Calculated properties

[RPBE on r²SCAN geometries] HfSi2 (space group Cmcm), [100](001) slip, slip between adjacent atomic layers 1.82 Å apart, cell setting with c < a < b (remark: not checked against measurements): unstable stacking energy, atoms relaxed laterally as well as along the fault normal = 1209 mJ/m²